{"compound": "ZrSe2-supported ZrSSe layer (Se-Zr-S bottom to top) in the registry halfway between AbC AbC and AbC BcA", "system": "stacking listed bottom to top, anions in uppercase, layers strained to a common in-plane lattice constant", "method": "HSE06-D3(BJ) on r²SCAN+rVV10 geometries", "remark": "not checked against measurements; sensitive to the layer spacing, which this method didn't relax", "E_rel (reference: AbC AbC stacking) [meV per unit cell]": 46.69}
{"compound": "parallel bilayer of CdI2-type ZnI2 midway between AbC AbC and AbC BcA stacking", "system": "site order: bottom to top, uppercase = anion", "method": "DFT (LDA)", "remark": "not checked against measurements", "E_rel (reference: AbC AbC stacking) [meV per unit cell]": 18.39, "d_int (distance between the layers' facing atomic planes) [Å]": 3.525}
{"compound": "monolayer of CdCl2 stacked on an identically oriented ZrSe2 monolayer in the AbC BcA arrangement", "system": "stacking listed bottom to top, anions in uppercase, layers strained to a common in-plane lattice constant", "method": "rev-vdW-DF2", "remark": "not checked against measurements; sensitive to the choice of valence shells", "E_rel (reference: AbC AbC stacking) [meV per unit cell]": 11.87, "d_int (distance between the layers' facing atomic planes) [Å]": 3.104}